First-principles data

Calculations on initially clean ZrN(100) after adsorption of 19.1 Cl atoms per nm² (surface area of 0.84 nm² per cell) with r2SCAN+rVV10 (remark: a rebuilt layer, which a real surface needn't reach; from a provisional projection; its electronic state is in doubt; the slab may be too thin) yield a mean Cl-Zr ICOHP (added Cl bonded to 4 Zr, with at least one of those over 0.6 Å above it) of -1.73 eV and a mean Cl-Zr bond order ICOBI (added Cl bonded to 4 Zr, with at least one of those over 0.6 Å above it) of 0.24.